formula; space group; system; theory; remark; ionization energy [eV]
Mg2MnSe3; Imm2; (100) surface, 6.3 Å film; GGA-PBEsol; not the ground state; 5.15
Ga2Al3N5 (100); C2/m; film 9.8 angstroms in thickness; TASK; -; 4.53
Ga2Al3As2Sb3 (11-20); R3m; film 4.2 angstroms in thickness; GGA-PBEsol; -; 5.20
Ga3N2P; Cmc21; (110) surface, 10.2 Å film; r²SCAN; -; 5.96
Rb4OBr2; I4/mmm; (100) surface, 8.1 Å film; HSE03; -; 2.83
CdHgAsBr; Pmma; 2D sheet, thickness of 2 layers; rVV10; -; 5.77
SrZnO2 (100); Pnma; film 11.6 angstroms in thickness; HSE; -; 5.92
Cd3S2Se (010); Fdd2; film 6.3 angstroms in thickness; GGA-PBEsol; -; 5.81
Y4N2STe2 (010); C2/m; film 7.9 angstroms in thickness; HSEsol+SOC; -; 4.76
KInTe2 (100); I4/mcm; film 4.3 angstroms in thickness; HSE; -; 5.95
Rb2AgBiCl6 (100); I4/m; film 7.3 angstroms in thickness; DFT-LDA; -; 6.54
In2Ga2PSb3; P3m1; (11-20) surface, 10.8 Å film; EV93; -; 4.41
ScAl5N6 (10-10); P31m; film 9.6 angstroms in thickness; r²SCAN; -; 6.10
Ti2SnO6; P-31m; (10-10) surface, 13.0 Å film; HISS+SOC; -; 8.25
Sr2ZnO2I2; I4/mmm; 2D sheet, 1L; HISS+SOC; -; 6.67
CoB (110); Pnma; film 6.5 angstroms in thickness; r²SCAN; -; 5.17